Simulation summary

Calculations on F on O's site in amorphous In-Zn oxide (In:Zn = 1:1) with HSE06 (relaxed in HSE06) (remark: a learned potential made the glass; not checked against measurements; the sites that gave a value needn't be typical; some of the neutral vacancies are shallow in r2SCAN, and may ionise in a larger cell) yield a standard deviation over sites of the Fermi level, counted upwards from the conduction band minimum, at which the ion takes two electrons and parts into a neutral O vacancy and a distant ion (charge +1) of 0.24 eV.